Simulation summary

## amorphous HfO2 with 6.7 OH per nm², reaction Hf(NMe2)4 → HfC8H24N4(H)* (in which the surface's O-H bond parts, with what it took from the surface in brackets; Hf(NMe2)4 = tetrakis(dimethylamido)hafnium) at a full inhibitor layer of butyltrihydroxysilane (bound by Si(nBu)(OH)3 + OH* → SiC4H11O3* + H2O; 4.2 per nm²), less one molecule per cell,, 1.19 nm² cell
r2SCAN+rVV10 results
remark: not checked against measurements; one patch of a glass that a learned potential made; the reference layer relaxed to a lower form
reaction energy (from the separated reactants to the adsorbed products): -1.70 eV